At the RPBE level, cluster of 5 Mg atoms on W(110) (unreacted with the surface) (remark: the same calculation in r2SCAN+rVV10 missed its lab check) shows an energy of the heaped or upright form less the flat-lying form of 1.21 eV. According to r2SCAN+rVV10, Ni_4 on Si(111) terminated with 1 ML CH<sub>3</sub>, counted as one CH<sub>3</sub> per top Si atom (unreacted with the surface) (remark: this method missed its lab check; may include a change of the surface itself; an atom lies within the surface; the flat form isn't level) has an energy of the heaped or upright form less the flat-lying form of 0.64 eV. According to rev-vdW-DF2, Ta_3 on clean α-Al<sub>2</sub>O<sub>3</sub>(0001) (unreacted with the surface) (remark: the same calculation in r2SCAN+rVV10 missed its lab check) has an energy of the heaped or upright form less the flat-lying form of 2.66 eV. According to rev-vdW-DF2, Mn_4 on single-layer WS<sub>2</sub> (unreacted with the surface) (remark: the same calculation in r2SCAN+rVV10 missed its lab check) has an energy of the heaped or upright form less the flat-lying form of -0.61 eV.